monoclinic BaB2O3(OH)2 (space group P2/c) was studied in r²SCAN, where its O 2p orbital occupancy per atom equals 5.0 and its occupied O 2p band center relative to the valence band maximum equals -3.45 eV.

Within r²SCAN, rhombohedral K2Zr(IO3)6 (space group R-3) is found to have an O 2p orbital occupancy per atom of 4.9 and an occupied O 2p band center relative to the valence band maximum of -2.21 eV.

Within r²SCAN, Y6SiP2S3 (space group C2/m) is found to have an Y 4d orbital occupancy per atom of 2.0, a Si 3p orbital occupancy per atom of 3.2, an occupied Si 3p band center relative to the Fermi level of -1.84 eV, a P 3p orbital occupancy per atom of 4.0, an occupied P 3p band center relative to the Fermi level of -3.25 eV and a S 3p orbital occupancy per atom of 4.7.

Within r²SCAN, orthorhombic BaCaPtGa (space group Amm2) is found to have a Ba 5p orbital occupancy per atom of 6.0, an occupied Ba 5p band center relative to the Fermi level of -14.01 eV, a Pt 5d orbital occupancy per atom of 9.3, an occupied Pt 5d band center relative to the Fermi level of -3.26 eV, a Ga 4s orbital occupancy per atom of 1.6 and an occupied Ga 4s band center relative to the Fermi level of -6.22 eV.

Within r²SCAN, tetragonal HfRhIrIn (space group I-4m2) is found to have a Hf 5d orbital occupancy per atom of 2.9, an occupied Hf 5d band center relative to the Fermi level of -3.34 eV, a Rh 4d orbital occupancy per atom of 8.4, an occupied Rh 4d band center relative to the Fermi level of -2.87 eV, an Ir 5d orbital occupancy per atom of 8.0 and an occupied Ir 5d band center relative to the Fermi level of -3.09 eV.

Within r²SCAN, hexagonal Nb3AsSe3 (space group P63/m) is found to have a Se 4p orbital occupancy per atom of 4.3 and an occupied Se 4p band center relative to the Fermi level of -3.81 eV.

orthorhombic Nb2Co3Ir3 (space group Pmmm) was studied in r²SCAN, where its Nb 4d orbital occupancy per atom equals 4.2, its occupied Nb 4d band center relative to the Fermi level equals -3.52 eV, its Co 3d orbital occupancy per atom equals 7.8, its occupied Co 3d band center relative to the Fermi level equals -2.19 eV, its Ir 5d orbital occupancy per atom equals 7.9 and its occupied Ir 5d band center relative to the Fermi level equals -3.55 eV.

Within r²SCAN, orthorhombic LaYNi2Si4 (space group Amm2) is found to have a La 5d orbital occupancy per atom of 2.5, an occupied La 5d band center relative to the Fermi level of -2.90 eV, a La 4f orbital occupancy per atom of 0.2, an occupied La 4f band center relative to the Fermi level of -1.97 eV, an Y 4d orbital occupancy per atom of 2.2 and an occupied Y 4d band center relative to the Fermi level of -2.82 eV.